PBE gives TiSiO4 in F-43m (at 5 GPa) an average electron effective mass of 3.51 m_0.

PBEsol gives Co5Pd3 in C2/m (uniaxial [010] strain of -1.5%) a maximum first-shell bond length around palladium of 2.670 angstrom and an average transverse strain of 0.433 %.